Simulation summary

DFT (PBEsol) run on Al₄As₃Sb (space group R3m) finished: CBM effective mass = 0.32 m_0
r2SCAN meta-GGA run on Si₅C₃ (space group P-4m2), external pressure of 1.5 GPa (remark: doubtful) finished: D(E) averaged from about 0.2 eV below to about 0.2 eV above EF = 0.221 states/eV per atom
MACE-MPA-0 (machine-learned potential) run on CdIn7 (space group Fm-3m) finished: average volume per atom = 27 Å^3/atom
HSE06 hybrid DFT run on Pb₄SrTe₅ (space group R-3m) finished: calculated Eg (direct) = 1.469 eV
r²SCAN+D4 run on In₃Ga₃NP₄As (space group P1), -1.5% isotropic strain within the (010) plane finished: average volume per atom = 21 Å^3/atom
PET-OMat-S+D3(BJ) (machine-learned potential) run on CH₂ClI (space group Pna2₁), +1% biaxial strain parallel to (001), zero out-of-plane strain finished: strain energy = 0.183 meV atom⁻¹, avg. in-plane stress (+ = tension) = 0.146 GPa
PBEsol+D3(BJ) run on cinnabar (HgS) (space group P3221), at 1.5 GPa finished: CBM effective mass = 0.70 m_0 [measured: HgS (zinc blende, F-43m) at ambient pressure: electron mass = 0.05 m_e]
r2SCAN meta-GGA run on CdSn4Se5 (space group R-3m), on the lattice of MgSn4Se5 finished: ⟨dNN⟩ = 2.952 Å, mean bond length between the Cd site and its 6 nearest neighbours = 2.873 Å
r2SCAN meta-GGA run on TiTaV₂C₄ (space group C2/m) finished: average volume per atom = 10 Å^3/atom
RPA@r²SCAN run on Ti₂PbN (space group R-3m) finished: enthalpy of formation = -0.9 eV per atom
MS-B86bl run on NbWMoS6 (space group P3m1), +1.5% uniaxial strain along [11-20] finished: D(E) averaged from about 0.2 eV below to about 0.2 eV above EF = 0.290 states/eV per atom
MACE-MPA-0 (machine-learned potential) run on NiCu₃Al₄ (space group Cmmm) (remark: doubtful: it relaxed to a cell whose proportions differ from the given one's by over 8%; without LO-TO splitting) finished: highest Γ-point phonon frequency = 331 cm^-1
r²SCAN+D3(BJ) run on ScOBr (space group C2/m) finished: calculated density = 3.976 g cm⁻³, ⟨dNN⟩ = 2.331 Å, unit-cell parameter a = 17.84 Å, lattice parameter b = 3.749 Å, unit-cell parameter c = 7.050 Å, interaxial angle β in the conventional cell = 93.51 degrees
DFT (PBEsol) run on CdSO₄ (space group C2/c) finished: calculated density = 4.178 g cm⁻³, ⟨dNN⟩ = 1.611 Å, unit-cell parameter a = 8.062 Å, lattice parameter b = 5.312 Å, unit-cell parameter c = 7.811 Å, interaxial angle β in the conventional cell = 97.77 degrees [measured: CdSO4 (Pmn21): density = 4.691 g/cm³ (given as specific gravity)]
PET-OMat-S (machine-learned potential) run on CoPt₃ (space group P4/nmm) finished: enthalpy of formation = 0.0 eV per atom
SevenNet-l3i5 (machine-learned potential) run on Mn₃Fe₃PtCo (space group P4mm), +0.75% isotropic strain within the (001) plane finished: average volume per atom = 12 Å^3/atom
mBJ run on SrAuO₂ (space group C2/m), uniaxial strain ∥ [010]: -1.5%, transverse dimensions constant finished: hole effective mass (harmonic mean over directions) = 0.824 m_0
HSE12 run on Hf3Si5Ge (space group C2), on the lattice of Ti3Si5Ge finished: calculated band gap Eg = 0.0 eV
DFT (PBEsol) run on Fe₆Si (space group R-3m), FM state finished: magnetization M = 1.7 μB per atom
r2SCAN meta-GGA run on VNi2Si (space group P21/m) finished: enthalpy of formation = -0.4 eV per atom
DFT-LDA run on TlSe-type InTe, uniaxial strain ε = +2.4% along [001] finished: R(589 nm) = 54.11 %, optical constant n at 589 nm = 5.314, imaginary refractive index (589 nm) = 2.541, optical constant n at 193 nm = 0.896, imaginary refractive index (193 nm) = 2.087
M06-HF run on RbAlI₄O₁₂ (space group C2) finished: calculated Eg (direct) = 11.00 eV
AM05 run on ZrPd₅Ga (space group P4/mmm), uniaxial strain ε = -1% along [001] finished: D(E) averaged from about 0.2 eV below to about 0.2 eV above EF = 0.175 states/eV per atom
RPA@r²SCAN run on CoGe (space group P63/mmc), started as wurtzite finished: enthalpy of formation = 0.4 eV per atom
OFR2 run on ZrPdPtTl (space group F-43m) finished: average volume per atom = 18 Å^3/atom
DFT-LDA run on AlNi (space group C2/m), +1.5% isotropic strain within the (001) plane finished: D(E) averaged from about 0.2 eV below to about 0.2 eV above EF = 0.427 states/eV per atom
r²SCAN+D3(BJ) run on AsSb (space group P6₃/mmc) finished: D(E) averaged from about 0.2 eV below to about 0.2 eV above EF = 0.436 states/eV per atom, average Fermi velocity = 9.779 10⁵ m/s, ΔE relative to C2/m = 148.2 meV atom⁻¹
DFT (PBEsol) run on Y₄CGe₂ (space group I4/mmm) finished: single-crystal elastic constant C33 = 174.0 GPa, single-crystal elastic constant C44 = 39.49 GPa, ν (Hill average) = 0.228, polycrystalline longitudinal elastic wave velocity vl = 5.369 km s⁻¹, shear sound speed (polycrystalline) = 3.186 km s⁻¹, elastic Debye temperature θD = 368.8 K
DFT (PBEsol) run on Hf₂TiVO₈ (space group Immm) finished: average volume per atom = 11 Å^3/atom
DFT (PBEsol) run on SrEu₄Mg (space group P4/mmm), constrained to the SrCa₄Mg lattice finished: single-crystal elastic constant C44 = 18.38 GPa, maximum site-projected spin moment = 7.274 Bohr magnetons, ν (Hill average) = 0.206, polycrystalline longitudinal elastic wave velocity vl = 2.396 km s⁻¹, shear sound speed (polycrystalline) = 1.457 km s⁻¹, elastic Debye temperature θD = 141.2 K
PET-OMat-S (machine-learned potential) run on MgHfTe2 (space group P63/mmc) finished: wavenumber of the lowest-lying optical phonon at the Brillouin zone centre (negative if imaginary) = 41.10 cm^-1
DFT (PBEsol) run on Sc2TaNbO8 (space group P2) finished: strong-absorption edge at α = 10 × 10⁴ cm⁻¹ = 4.034 eV, R(589 nm) = 18.07 %, optical constant n at 589 nm = 2.479, imaginary refractive index (589 nm) = 0.000, optical constant n at 193 nm = 1.936, imaginary refractive index (193 nm) = 1.619